crystal, symmetry, system, method, remark, mean distance from the Ba site to its first shell of neighbours [Å]
Ba2SOCl2, C2, on the lattice of Ca2SOCl2, HSE06+D3, doubtful: two programs disagree under rev-vdW-DF2, 2.479